{"formula": "Sc-Nb compound ScNb₈", "sg": "I4/mmm", "xc": "HSE", "DOS within ~0.4 eV of EF [states/eV per atom]": 1.033}
{"formula": "yttrium silicide YSi₃", "sg": "I4/mmm", "xc": "AM05", "DOS within ~0.4 eV of EF [states/eV per atom]": 0.363}
{"formula": "Au-Ag compound AuAg₂", "sg": "I4₁/amd", "case": "neutral Ag antisite on the Au site, 24-atom cell", "xc": "r2SCAN+SOC", "DOS within ~0.4 eV of EF [states/eV per atom]": 0.290}
{"formula": "Ca-La-Pt compound CaLa₃Pt₂", "sg": "Pmc2₁", "case": "neutral La antisite on the Ca site, 24-atom cell", "xc": "GGA-PBEsol", "DOS within ~0.4 eV of EF [states/eV per atom]": 0.976}
{"formula": "Ca2RhPt3Si4", "sg": "C222", "xc": "HSE", "DOS within ~0.4 eV of EF [states/eV per atom]": 0.284}
{"formula": "Si₄CGe₃", "sg": "P4̄m2", "xc": "GFN1-xTB (tight binding)", "DOS within ~0.4 eV of EF [states/eV per atom]": 0.078}
{"formula": "Pd-Ag compound Pd₇Ag₅", "sg": "Pmm2", "case": "Pd-site Pt (site 1 of 5), 1 in 21", "xc": "r²SCAN", "DOS within ~0.4 eV of EF [states/eV per atom]": 0.756}
{"formula": "barium platinum zinc silicide Ba₂Pt₃ZnSi₄", "sg": "P4̄m2", "xc": "GGA-PBEsol", "DOS within ~0.4 eV of EF [states/eV per atom]": 0.470}
{"formula": "Pd₈Mg₆SbAs", "sg": "P2/m", "xc": "GGA-PBEsol", "DOS within ~0.4 eV of EF [states/eV per atom]": 0.343, "mixing enthalpy with respect to R3̄m Mg₃Pd₄Sb and R3̄m Mg₃Pd₄As [meV per atom]": 1.311}
{"formula": "B11 AgTi", "xc": "GGA-PBEsol", "DOS within ~0.4 eV of EF [states/eV per atom]": 0.582}
{"formula": "ordered Sn₀.₂₅Ge₀.₇₅", "sg": "R3m", "case": "neutral vacant Sn site (site 2 of 2), 32-atom cell", "xc": "GGA-PBEsol", "DOS within ~0.4 eV of EF [states/eV per atom]": 0.265}
{"formula": "sodium ruthenium fluoride Na₂RuF₆", "sg": "P3̄1m", "case": "Na-site Rb, 1 in 6", "xc": "r²SCAN", "DOS within ~0.4 eV of EF [states/eV per atom]": 0.159, "degree of spin polarisation around EF [%]": -99.91, "net spin magnetic moment per cell [μ_B]": 6, "largest on-site spin moment [μ_B]": 1.332}